Simulation summary

| Crystal | Symmetry | System | Theory | Remark | Result |
|---|---|---|---|---|---|
| CrCu3Se4 | P-43m | - | r2SCAN | - | unit-cell edge length a 5.596 angstrom |
| NiSnF6 | R-3, rhombohedral | indium atom occupying a tin lattice site, 1 of 4 replaced | WC | - | total spin moment m_s of the cell 9 μ_B; highest spin magnetic moment among all atomic sites 1.834 μ_B |
| LiGaPb2O6(10-10) | P-31m, trigonal | 14.0 Å thick | MACE-MPA-0 (machine-learned potential) | - | surface formation energy 1.0 J/m² |
| HfZr2TaN4 | P3m1, trigonal | neutral nitrogen-site vacancy (next to 3 Hf and 3 Zr), 32-atom supercell | HSE06 | - | density of states within about 0.4 eV of the Fermi energy 0.264 states/eV per atom |
| Au3Cu | Pm-3m | Zn substituting for Au, 1 in 24 | r2SCAN+rVV10 | - | density of states within about 0.4 eV of the Fermi energy 0.289 states/eV per atom |
| WAl12 | Im-3, cubic | lithium atom occupying an aluminum lattice site, 1 of 48 replaced | PBEsol | - | density of states within about 0.4 eV of the Fermi energy 0.380 states/eV per atom |
| Pt2Ni(001) | I4_1/amd, tetragonal | 17.1 Å thick | PBEsol+DMFT | - | calculated band gap 0.0 eV |
| LaPd4P2 | P42/mnm | - | r2SCAN | - | unit-cell edge length a 7.903 angstrom; unit-cell parameter c 3.752 angstrom |
| PdNb2Te6 | - | iridium atom occupying a niobium lattice site in a sheet, 1 of 6 replaced | r2SCAN+SOC | doubtful | work function 4.7 eV |
| MoPd2(0001) | R-3m, rhombohedral | 6.7 Å thick | PBEsol | - | surface formation energy 1.4 J/m² |
| BaV2CoO8 | P-3 | (11-20) surface, 7.7 Å film | HISS | - | highest spin magnetic moment among all atomic sites 1.758 μ_B |
| La2NiCuGe2 | P-6m2, hexagonal | - | PBEsol | - | elastic stiffness constant C33 117.7 GPa; elastic stiffness constant C44 42.84 GPa; Poisson's ratio (Hill) 0.318; polycrystalline P-wave velocity 4.404 km s⁻¹; polycrystalline transverse sound velocity 2.274 km s⁻¹; Debye temperature from elastic constants 274.9 K |